According to PBE0-D3(BJ)/SMD//B3LYP-D4, the SiF$_{3}$-H + ClO⁻ reaction (Si–H oxidation in water) (multistep oxidation in 1 M etchant with 3 extra explicit solvent waters) (remark: this method missed its lab check; only the oxidant's O transfer was searched, and its Cl transfer may be much faster) has a Gibbs energy barrier at 25 °C (largest rise from the reactants or any minimum reached first, even off the path) of 51.2 kJ/mol and a log10 of the Eyring rate per bond in s⁻¹ (25 °C, 1 mol/L of etchant) of 3.8.
According to ωB97M-V/C-PCM//B3LYP-D4, Si-Ge bond breaking by NH$_{2}$O⁻(aq) in SiGe modeled as a SiH(OH)$_{2}$-GeH$_{3}$ cluster (microsolvated by 3 extra waters, 1 mol/L etchant, associative route) (remark: this method missed its lab check; ωB97M-V's barriers for Ge and SiGe are far above those from measured etch rates) has a Gibbs energy barrier at 25 °C (largest rise from the reactants or any minimum reached first) of 41.0 kJ/mol and a log10 of the Eyring rate per bond in s⁻¹ (25 °C, 1 mol/L of etchant) of 5.6.
At the ωB97M-V/SMD//B3LYP-D4 level, aqueous-phase Si–O bond scission by H$_{3}$PO$_{4}$ + H$_{3}$O⁺ in the SiO$_{2}$ model cluster Si(OSiH$_{3}$)(OH)F-OSiH$_{3}$ (with 3 extra water molecules treated explicitly, 1 mol L⁻¹ preassembled etchant, via an associative pathway) (remark: this method missed its lab check) shows a Gibbs energy barrier at 25 °C (largest rise from the reactants or any minimum reached first) of 69.1 kJ/mol and a log10 of the Eyring rate per bond in s⁻¹ (25 °C, 1 mol/L of preassociated etchant) of 0.7.
According to r²SCAN-D4/SMD//B3LYP-D4, Sn(OH)$_{3}$–OSn(OH)$_{3}$ + H2O (aqueous Sn–O cleavage, SnO$_{2}$ cluster model) (model with 6 extra explicit waters, bond hydrolysis in pure water) (remark: this method missed its lab check; a structure keeps a stray imaginary mode; the metal has fewer neighbors than in many solids, so may react far more easily than its film; the metal may hold too few waters; ωB97M-V's barriers on metals are below measured ones; forms with a further bridge, which can be much lower, were left out) has a Gibbs energy barrier at 25 °C (largest rise from the reactants or any minimum reached first) of 57.0 kJ/mol and a log10 of the Eyring rate per bond in s⁻¹ (25 °C, in pure water) of 2.8.
At the ωB97M-V/SMD//B3LYP-D4 level, Si–Si bond breaking by F⁻ attack on SiF$_{3}$-SiH(SiH$_{3}$)$_{2}$ in water (cluster model for Si) (3 extra explicit H2O, [etchant] = 1 M, associative alternative to the lowest pathway found) (remark: this method missed its lab check; rough, as a constrained structure stands in for a saddle) shows a Gibbs energy barrier at 25 °C (largest rise from the reactants or any minimum reached first) of 58.6 kJ/mol.
According to PBE0-D3(BJ)/SMD//B3LYP-D4, the aqueous cleavage of the Ge-O bond of Ge(OH)3-OH by HF with H3O⁺ (3 further explicit waters, etchant at 1 mol/L, its parts already together, an alternative to the lowest path found, associative path) (remark: this method missed its lab check) has a Gibbs energy barrier at 25 °C (largest rise from the reactants or any minimum reached first) of 37.6 kJ/mol.
At the ωB97M-V/C-PCM//B3LYP-D4 level, the reaction of the SiO$_{2}$ model cluster Si(OH)F$_{2}$-OSi(OH)$_{3}$ with two molecules of HF in water that breaks the Si–O bond (with 3 extra water molecules treated explicitly, 1 mol L⁻¹ preassembled etchant, via an associative pathway) (remark: this method missed its lab check) shows a Gibbs energy barrier at 25 °C (largest rise from the reactants or any minimum reached first) of 41.4 kJ/mol and a log10 of the Eyring rate per bond in s⁻¹ (25 °C, 1 mol/L of preassociated etchant) of 5.5.
At the LC-ωPBE-D3(BJ)/SMD//B3LYP-D4 level, the aqueous oxidation of the Si-Sn bond of SiH3-SnH3 (a cluster model of SiGeSn) by peracetic acid (3 further explicit waters, etchant at 1 mol/L, an alternative to the lowest path found, one-step oxidation) (remark: this method missed its lab check) shows a Gibbs energy barrier at 25 °C (largest rise from the reactants or any minimum reached first) of 122.1 kJ/mol.
According to ωB97M-V/SMD//B3LYP-D4, the aqueous cleavage of the Si-Si bond of Si(OSiH3)(SiH3)(OH)-SiH3 (a cluster model of silicon with oxygen) by F⁻ (3 extra explicit H2O, [etchant] = 1 M, associative alternative to the lowest pathway found) (remark: this method missed its lab check; rough, as a constrained structure stands in for a saddle) has a Gibbs energy barrier at 25 °C (largest rise from the reactants or any minimum reached first) of 41.4 kJ/mol.
At the LC-ωPBE-D3(BJ)/SMD//B3LYP-D4 level, Si–N bond rupture upon H$_{3}$PO$_{4}$ attack on the silicon nitride model compound Si(NH$_{2}$)$_{3}$-NH$_{2}$ in aqueous media (4 extra explicit H2O, [etchant] = 1 M, associative alternative to the lowest pathway found) (remark: this method missed its lab check; rough, as a constrained structure stands in for a saddle; ωB97M-V's Si-N barriers are far below those from measured etch rates) shows a Gibbs energy barrier at 25 °C (largest rise from the reactants or any minimum reached first) of 56.7 kJ/mol.
At the ωB97M-V/C-PCM//B3LYP-D4 level, the aqueous cleavage of the Si-O bond of Si(OH)2F-OH by F⁻ with NH4⁺ (reactants plus 3 explicit H2O, preformed etchant complex conc. 1 M, associative mechanism, alt. to lowest path found) (remark: this method missed its lab check) shows a Gibbs energy barrier at 25 °C (largest rise from the reactants or any minimum reached first) of 46.2 kJ/mol.
At the PBE0-D3(BJ)/SMD//B3LYP-D4 level, the aqueous-phase reaction of H2O with SiF$_{3}$-SiH$_{2}$SiH$_{3}$ (Si cluster model) that breaks the Si-Si bond (model with 3 extra explicit waters, reacting associatively in pure water) (remark: this method missed its lab check) shows a Gibbs energy barrier at 25 °C (largest rise from the reactants or any minimum reached first) of 83.6 kJ/mol and a log10 of the Eyring rate per bond in s⁻¹ (25 °C, in pure water) of -1.9.
At the ωB97M-V/SMD//B3LYP-D4 level, Si–N bond scission by water in the aqueous phase for silicon oxynitride modeled as the Si(OSiH$_{3}$)(NH$_{2}$)$_{2}$-NHSiH$_{3}$ cluster (extra explicit H2O: 3, medium: pure water, path: associative, not the lowest found) (remark: this method missed its lab check; ωB97M-V's Si-N barriers are far below those from measured etch rates) shows a Gibbs energy barrier at 25 °C (largest rise from the reactants or any minimum reached first) of 84.9 kJ/mol.
According to r²SCAN-D4/SMD//B3LYP-D4, aqueous-phase In–N bond scission by HF + H$_{3}$O⁺ in the InN model cluster In(NH$_{2}$)$_{2}$(NH$_{3}$)-NHIn(NH$_{2}$)$_{2}$(NH$_{3}$) (with 3 additional explicit waters, etchant as a preformed complex at 1 M, direct adduct-free alternative to the lowest pathway located) (remark: this method missed its lab check; the metal has fewer neighbors than in many solids, so may react far more easily than its film; the metal may hold too few waters; ωB97M-V's barriers on metals are below measured ones; forms with a further bridge, which can be much lower, were left out) has a Gibbs energy barrier at 25 °C (largest rise from the reactants or any minimum reached first) of 88.9 kJ/mol.
According to ωB97M-V/SMD//B3LYP-D4, the aqueous cleavage of the Si-N bond of Si(OH)3-NHSi(NH2)3 (a cluster model of silicon nitride) by water (3 further explicit waters, in pure water, associative path) (remark: this method missed its lab check; ωB97M-V's Si-N barriers are far below those from measured etch rates) has a Gibbs energy barrier at 25 °C (largest rise from the reactants or any minimum reached first) of 79.1 kJ/mol and a log10 of the Eyring rate per bond in s⁻¹ (25 °C, in pure water) of -1.1.
At the ωB97M-V/SMD//B3LYP-D4 level, the aqueous cleavage of the Ge-O bond of Ge(OH)3-OGe(OH)3 (a cluster model of GeO2) by F⁻ (no further explicit waters, etchant at 1 mol/L, associative path) (remark: this method missed its lab check; the vibrations don't confirm a saddle; with so few waters the barrier may be far off) shows a Gibbs energy barrier at 25 °C (largest rise from the reactants or any minimum reached first) of 62.7 kJ/mol and a log10 of the Eyring rate per bond in s⁻¹ (25 °C, 1 mol/L of etchant) of 1.8.